Calculated properties

adlayer of OH on Si-terminated PtSi(011) (axes b < a < c), 1.58 nm² cell
functional: rev-vdW-DF2
remark: the surface itself rearranges; may be far too high, as forms that rebuild the surface were set aside
work function (6.3 per nm²): 4.62 eV
mean Bader charge per adsorbate (6.3 per nm²): -0.80 e
work function (11.4 per nm²): 4.50 eV
mean Bader charge per adsorbate (11.4 per nm²): -0.79 e

initially clean Al(111) after adsorption of 4.8 Br atoms per nm², 0.83 nm² cell
functional: rev-vdW-DF2//r2SCAN+rVV10
remark: a rebuilt layer, which a real surface needn't reach; r2SCAN+rVV10 missed its lab check on level shifts
work function: 5.15 eV
change in work function from the unmodified surface: 0.91 eV

lone Ni atom on a substrate-free pristine 1H-TaS2 single layer, where it lands, in a periodic sheet of 48 atoms
functional: rev-vdW-DF2
work function (on the atom's side): 5.91 eV

an adlayer of CO on Sc/Si-terminated ScSi(010) (axes c < a < b), 1.16 nm² cell
functional: rev-vdW-DF2
work function (5.2 per nm²): 4.83 eV
mean Bader charge per adsorbate (5.2 per nm²): -0.67 e
work function (6.9 per nm²): 5.09 eV
mean Bader charge per adsorbate (6.9 per nm²): -0.64 e
work function (8.6 per nm²): 5.22 eV
mean Bader charge per adsorbate (8.6 per nm²): -0.55 e

AlRu (Pm-3m), freestanding [110]-oriented nanowire, 0.57 nm in diameter,, 8 atoms per repeat, as Al4Ru4
functional: PBEsol on rescaled r2SCAN geometries
remark: this method missed its lab check on elements' work functions
work function: 4.29 eV

N/Ni(111) adlayer system with atomic N, 0.85 nm² cell
functional: rev-vdW-DF2
work function (18.9 per nm²): 7.74 eV
mean Bader charge per adsorbate (18.9 per nm²): -0.50 e

initially bare Mo(100), after adsorbing 30.3 F per nm², 0.79 nm² cell
functional: r2SCAN+rVV10
remark: a rebuilt layer, which a real surface needn't reach; its electronic state is in doubt; r2SCAN+rVV10's magnetism here may be an artefact; this method missed its lab check on level shifts
work function: 6.58 eV
change in work function from the unmodified surface: 2.43 eV

pseudomorphic Nb on Au(110), 2 monolayers
functional: r2SCAN+rVV10
work function: 3.72 eV
shortest distance from the first layer to substrate Au: 2.89 Å
Bader charge per atom of the first layer: 0.64 e
magnitude of the top layer's Hirshfeld spin moment per atom: 0.40 μB
top layer's d-band centre relative to the Fermi level: 0.66 eV

Cp/TiN(100) (N/Ti-terminated), 1.07 nm² cell
functional: rev-vdW-DF2
remark: a forced packing, past saturation
work function (4.7 per nm²): 4.88 eV
mean Bader charge per adsorbate (4.7 per nm²): -0.47 e
work function (5.6 per nm²): 4.53 eV
mean Bader charge per adsorbate (5.6 per nm²): -0.37 e

initially bare W(110), after adsorbing 10.6 O per nm², 0.85 nm² cell
functional: RPBE//r2SCAN+rVV10
remark: r2SCAN+rVV10 missed its lab check on level shifts
work function: 5.35 eV
change in work function from the unmodified surface: 0.71 eV

adlayer of Cp on Mo/Si-terminated tetragonal MoSi2(110), 1.25 nm² cell
functional: rev-vdW-DF2
work function (3.2 per nm²): 4.00 eV
mean Bader charge per adsorbate (3.2 per nm²): -0.79 e
work function (4.0 per nm²): 4.61 eV
mean Bader charge per adsorbate (4.0 per nm²): -0.54 e
work function (4.8 per nm²): 4.68 eV
mean Bader charge per adsorbate (4.8 per nm²): -0.50 e

Nb lattice-matched in-plane to an Pt(100) substrate, 3 monolayers
functional: r2SCAN+rVV10
work function: 4.70 eV
shortest distance from the first layer to substrate Pt: 2.81 Å
Bader charge per atom of the first layer: 0.60 e
magnitude of the top layer's Hirshfeld spin moment per atom: 0.00 μB
top layer's d-band centre relative to the Fermi level: 0.86 eV